PET-OMat-S (machine-learned potential) predicts that the Al3Co (100) surface (P42/mnm) (12.4 Å thick layer) has a surface energy of 1.8 J/m^2. As measured, CaF2 (fluorite, Fm-3m) has a surface energy of 0.45 J/m² (controlled cleavage). LDA gives the CaF2 (311) surface (Fm-3m) (9.8 Å thick layer) (remark: doubtful: it includes the strain energy of another functional's geometry) a surface energy of 1.1 J/m^2. r²SCAN+D3(BJ) predicts that the (110) surface of Sc2Zr2Ag (I4/mmm) (9.0 Å film) has a surface energy of 1.6 J/m^2. HSE06 gives the ilmenite-type MnNaCl3 (10-11) surface (16.2 Å thick layer) a surface energy of 0.2 J/m^2. vdW-DF3-opt1 predicts that the (11-20) surface of Be2HgZnTe4 (P3m1) (10.4 Å film) (remark: doubtful: it includes the strain energy of another functional's geometry) has a surface energy of 0.3 J/m^2. rev-vdW-DF2 gives the (10-11) surface of Ac2S2Te (P-3m1) (11.1 Å film) (remark: doubtful: it includes the strain energy of another functional's geometry) a surface energy of 1.0 J/m^2. PBEsol gives the BeNaP (100) surface (P4/nmm) (13.1 Å thick layer) a surface energy of 0.6 J/m^2. PBEsol gives the (100) surface of LaSb2 (P4/nmm) (9.0 Å film) a surface energy of 0.7 J/m^2. optB88-vdW gives the (100) surface of Bi2Se2Te (Immm) (10.6 Å film) (remark: doubtful: it includes the strain energy of another functional's geometry) a surface energy of 0.5 J/m^2. r²SCAN+rVV10 predicts that the Ga4CuNi2Y (11-20) surface (R-3m) (10.1 Å thick layer) has a surface energy of 1.5 J/m^2. r2SCAN gives the CuIrCa4 (001) surface (C2/c) (8.0 Å thick layer) a surface energy of 0.7 J/m^2. r2SCAN predicts that the Cu2BaP2 (100) surface (P4/nmm) (8.5 Å thick layer) has a surface energy of 0.7 J/m^2.